We ran PBEsol on MgCdHg₃S₅ [R3m] ((10-10) in-plane biaxial strain of -4.5%) and found that its E_strain is 23.45 meV atom⁻¹ and its mean in-plane stress σ∥ (positive = tensile) is -3.322 GPa.
When Ba₅Te₃SSe [Cm] (under +5.4% shear between [001] and [010]) is calculated with r2SCAN, the E_strain is 9.847 meV atom⁻¹ and the tangential stress is 1.455 GPa.
We ran PET-OMat-S (machine-learned potential) on AgBi₃S₆ [P-1] (under uniaxial strain of -1.6% in the [010] direction) and found that its E_strain is 1.343 meV atom⁻¹ and its uniaxial stress (+ tensile, − compressive) is -1.021 GPa.
We ran r2SCAN on SrSnO₃ [Imma] (under +4.5% shear between [001] and [100]) and found that its E_strain is 4.457 meV atom⁻¹ and its tangential stress is 2.515 GPa.
When ordered In₀.₂₅Al₀.₇₅Sb [I-42m] ((100) in-plane biaxial strain of +2%) is calculated with PBEsol, the E_strain is 5.410 meV atom⁻¹ and the mean in-plane stress σ∥ (positive = tensile) is 1.396 GPa.
We ran PBEsol on SrCa₂As₂ [P-3m1] (+2.4% biaxial strain in (0001), no Poisson relaxation) and found that its E_strain is 10.42 meV atom⁻¹ and its mean in-plane stress σ∥ (positive = tensile) is 2.268 GPa.
When tetragonal PbTiO₃ (+2% biaxial strain in (110), no Poisson relaxation) is calculated with LDA (remark: doubtful: it relaxed to a cell whose proportions differ from the given one's by over 8%), the E_strain is 7.702 meV atom⁻¹ and the mean in-plane stress σ∥ (positive = tensile) is 4.978 GPa.
When L12 Pd₃Sn [Pm-3m] (+3.6% biaxial strain in (001), no Poisson relaxation) is calculated with AM05, the E_strain is 42.71 meV atom⁻¹ and the mean in-plane stress σ∥ (positive = tensile) is 11.22 GPa.
We ran LDA on AgCuIn₂Te₄ [I-42m] ((001) in-plane biaxial strain of -2%) and found that its E_strain is 4.136 meV atom⁻¹ and its mean in-plane stress σ∥ (positive = tensile) is -1.106 GPa.
When n = 3 Ruddlesden–Popper Sr₄Ti₃O₁₀ ((001) in-plane biaxial strain of +1%) is calculated with AM05, the E_strain is 2.216 meV atom⁻¹ and the mean in-plane stress σ∥ (positive = tensile) is 3.017 GPa.
When GeSi3C3Sn [Cm] (-0.5% biaxial strain in the (010) plane) is calculated with PBEsol, the E_strain is 0.751 meV atom⁻¹ and the mean in-plane stress σ∥ (positive = tensile) is -1.660 GPa.
We ran mBEEF on MgCdS2 [R3m] (-1.5% biaxial strain in the (0001) plane) and found that its E_strain is 4.271 meV atom⁻¹ and its mean in-plane stress σ∥ (positive = tensile) is -1.709 GPa.